ZnMoN2 (space group P6_3/mmc)
functional: PBEsol
formation energy: -0.44 eV/atom

Cd3SnS4 (space group I-42m)
functional: r2SCAN+SOC
formation energy: -0.62 eV/atom

MgSc2Se (space group R-3m)
functional: MS2
formation energy: -0.81 eV/atom

tetragonal tungsten(VI) oxide (space group P4/ncc)
functional: PBEsol
formation energy: -2.20 eV/atom
experiment: WO3 (P21/c): formation enthalpy = -200.84 kcal/mol (298 K, yellow form)

Ru3Pt (space group Pm-3m)
functional: r2SCAN+rVV10
formation energy: 0.06 eV/atom

CaGeF6 (space group R-3)
functional: PBEsol
formation energy: -3.08 eV/atom

ordered Ga0.25Al0.125In0.625N (space group P1)
functional: PBEsol
formation energy: -0.30 eV/atom

BiTaO4 (space group C2/c)
functional: PBEsol
formation energy: -2.26 eV/atom

ordered InP0.8As0.2 (space group I-4)
functional: PET-OMat-S (machine-learned potential)
formation energy: -0.23 eV/atom

Sc3NiGa3Si2 (space group P-62m)
functional: r2SCAN
formation energy: -0.73 eV/atom

Ta4Cr (space group I4/m)
functional: PET-OMat-S (machine-learned potential)
formation energy: 0.01 eV/atom

CuIn2SbSe2 (space group I-4m2)
functional: r2SCAN
formation energy: -0.40 eV/atom